DFT results

With DFT-r2SCAN, we obtain for FeCo2Ni (space group P4/mmm) (on the lattice of WCo2Ni) a net spin moment of 1.80 μ_B/atom.
With PET-MAD-S 1.6 (machine-learned potential), we obtain for Bi2AgPd9 (space group P4/mmm) a bulk modulus B0 of 136 GPa.
With DFT-r2SCAN, we obtain for Nb3Si5C8 (space group P3m1) (P = 9 GPa) a relative volume change of -3.974 %.
Calculations on Al5RhZr (space group P4/mmm) (ε_biax = -2.4% in the (100) plane, all other strains zero) with DFT (LDA) yield a density of electronic states g(E) within roughly 0.2 eV on either side of the Fermi level of 0.315 states/eV per atom, an E(ε) − E(0) of 20.41 meV atom⁻¹ and a direction-averaged in-plane stress σip (positive for tension) of -8.699 GPa.